{"formula": "adsorbate-free Al(111)", "case": "surface Al atom (bonded to 6 Al, and to Cl of the adsorbate; 0.3 Å above the adsorbate-free surface's top heavy atom) beside the adsorbed product of the step WCl5 → WCl4* + Cl*, coverage 0.91 per nm²", "xc": "r²SCAN+rVV10", "remark": "the product may have lower forms", "min. Al-Al bond distance [angstrom]": 2.82, "largest bonded Al–Al distance [angstrom]": 2.87, "Al(surface)-Cl(adsorbate) bond distance [angstrom]": 2.18}